Calculated properties

At the PET-OMAD-S (machine-learned potential) level, ZrTa2C3 (Immm, No. 71) (remark: without LO-TO splitting) shows an ω_max(Γ) of 644 1/cm.